First-principles data

Crystal & Space group & Theory & Result \\
\hline
tetragonal Ta5Si3 & - & r²SCAN & DOS(EF) 0.33 per eV per atom \\
RuThAsN & P4/nmm & r²SCAN & avg. Im ε_inter for λ from 800 to 2500 nm 4.8 \\
ZnGa2Te2Se2 & C2 & r²SCAN with spin–orbit coupling & valence-band spin splitting 0.00 meV; coefficient α of the SOC-induced valence-band spin splitting 0.14 eV Å; SOC-induced conduction-band spin splitting 6 meV; linear spin-splitting coefficient of the conduction band 0.30 eV Å \\
Y-Ir-Pd-Al compound Y3Ir2PdAl3 & P-62m & r²SCAN & interband ε2 at 0.5 eV 76; interband ε2 at 0.75 eV 48; interband ε2 at 1 eV 43; interband ε2 at 1.25 eV 24; interband ε2 at 1.5 eV 21; interband ε2 at 2 eV 12 \\